Task: estimate the LDA result for dibarium nitride in R-3m (remark: doubtful: it includes the strain energy of another functional's geometry).
Answer: heat of formation -0.68 eV atom⁻¹

Task: estimate the r2SCAN result for lutetium on the yttrium site (Lu_Y) in La2YAlO6 in R-3 (1 of 4 replaced).
Answer: ΔE_sub -0.16 eV